[DFT-r2SCAN] SrMoF₆ (space group P312), under biaxial strain of +1.6% in the (11-20) plane (remark: doubtful: the cells may differ in a second way, such as a distortion that only some of them made, so their differences needn't come from the stated change): strain energy = -0.831 meV/atom, mean in-plane stress σ_∥ (positive = tensile) = 0.682 GPa
[DFT-PBEsol] Rb₂AsOF₅ (space group I4mm), under biaxial strain of +1% in the (110) plane: strain energy = 0.298 meV/atom, mean in-plane stress σ_∥ (positive = tensile) = 0.271 GPa
[DFT-PBEsol] ordered Mg₀.₂Cd₀.₈S₀.₄Se₀.₆ (space group R3m), -1.5% axial strain in the [0001] direction: strain energy = 1.152 meV/atom, uniaxial stress (tension positive) = -0.925 GPa
[MACE-MPA-0 (machine-learned potential)] Al₄NP₂Sb (space group P-4m2), under biaxial strain of +0.8% in the (110) plane: strain energy = 0.949 meV/atom, mean in-plane stress σ_∥ (positive = tensile) = 0.981 GPa
[DFT-PBEsol] LaGaSe₂ (space group P2₁), +3% (001) biaxial strain, out-of-plane dimension fixed: strain energy = 17.97 meV/atom, mean in-plane stress σ_∥ (positive = tensile) = 3.736 GPa
[DFT-PBEsol] chalcostibite CuSbS2 (space group Pnma), -1% biaxial strain in the (001) plane: strain energy = 1.371 meV/atom, mean in-plane stress σ_∥ (positive = tensile) = -1.114 GPa
[DFT-r2SCAN] SnSi₅C₆ (space group P3m1), under biaxial strain of -2.4% in the (0001) plane: strain energy = 23.33 meV/atom, mean in-plane stress σ_∥ (positive = tensile) = -14.40 GPa
[optB88-vdW] ordered Ga₀.₇₅Al₀.₂₅P₀.₅As₀.₅ (space group P3m1), [1-100] axis strained by +2.4%, remaining dimensions unchanged: strain energy = 5.054 meV/atom, uniaxial stress (tension positive) = 3.107 GPa
[MS1] Ba₂CaZn₃O₃S₃ (space group R3), under biaxial strain of -1.5% in the (0001) plane: strain energy = 2.148 meV/atom, mean in-plane stress σ_∥ (positive = tensile) = -1.913 GPa
[r²SCAN+D3(BJ)] Sb4O2S2TeSe (space group Cm), +2% uniaxial strain along [010]: strain energy = 2.845 meV/atom, uniaxial stress (tension positive) = 1.916 GPa
[r²SCAN+rVV10+SOC] RbKCaSnO₄ (space group P2/m), under biaxial strain of +1.5% in the (001) plane: strain energy = 4.390 meV/atom, mean in-plane stress σ_∥ (positive = tensile) = 3.021 GPa
[CHGNet 0.3.0 (machine-learned potential)] ZnHgO2 (space group C2/c), -4.5% biaxial strain in the (001) plane, other dimensions held: strain energy = 40.62 meV/atom, mean in-plane stress σ_∥ (positive = tensile) = -12.04 GPa
[DFT-PBEsol] trigonal LiNbO₃, under biaxial strain of +2% in the (0001) plane: strain energy = 5.455 meV/atom, mean in-plane stress σ_∥ (positive = tensile) = 4.012 GPa
[PET-OMAD-S (machine-learned potential)] B4 ZnO, under biaxial strain of -1% in the (10-10) plane: strain energy = 1.340 meV/atom, mean in-plane stress σ_∥ (positive = tensile) = -1.799 GPa
[DFT-PBEsol] ordered In₀.₂Al₀.₈N (space group Imm2), under biaxial strain of -2% in the (001) plane: strain energy = 7.442 meV/atom, mean in-plane stress σ_∥ (positive = tensile) = -5.320 GPa
[DFT-r2SCAN] anti-Ruddlesden–Popper Ca₄Bi₂O, +4.5% [100]/[001] shear strain: strain energy = 4.748 meV/atom, shear stress = 1.274 GPa
[MACE-MPA-0 (machine-learned potential)] Ba2SnPbO6 (space group C2/m), -1% uniaxial strain along [100]: strain energy = 0.790 meV/atom, uniaxial stress (tension positive) = -1.632 GPa
[PET-OMat-S (machine-learned potential)] MgCd₂O₃ (space group P-3m1), under biaxial strain of -0.75% in the (0001) plane: strain energy = 1.017 meV/atom, mean in-plane stress σ_∥ (positive = tensile) = -1.774 GPa
[PET-MAD-S 1.6 (machine-learned potential)] PNO (space group I212121), -1% biaxial strain in the (010) plane: strain energy = 1.381 meV/atom, mean in-plane stress σ_∥ (positive = tensile) = -1.888 GPa
[DFT-PBEsol] CsSiS₃ (space group P-1), +1.5% axial strain in the [100] direction: strain energy = 1.526 meV/atom, uniaxial stress (tension positive) = 1.188 GPa
[PET-OMAD-S (machine-learned potential)] TiPd₇ (space group I4/mmm), +2.4% (100) biaxial strain, out-of-plane dimension fixed: strain energy = 19.77 meV/atom, mean in-plane stress σ_∥ (positive = tensile) = 8.437 GPa
[DFT-PBEsol] SrCa₂As₂ (space group P-3m1), under biaxial strain of +2.4% in the (0001) plane: strain energy = 6.399 meV/atom, mean in-plane stress σ_∥ (positive = tensile) = 1.367 GPa
[DFT-PBEsol] Mg4STe3 (space group Cm), +1% biaxial strain in the (001) plane: strain energy = 0.851 meV/atom, mean in-plane stress σ_∥ (positive = tensile) = 0.448 GPa
[PET-OMAD-S (machine-learned potential)] MgPb₃SnS₅ (space group R3m), [0001] axis strained by -3.6%, remaining dimensions unchanged: strain energy = 8.805 meV/atom, uniaxial stress (tension positive) = -3.331 GPa